First-principles data

We ran r2SCAN on Ba2YGaTe5 (Cmc21) and found that its bulk elastic modulus is 30 GPa.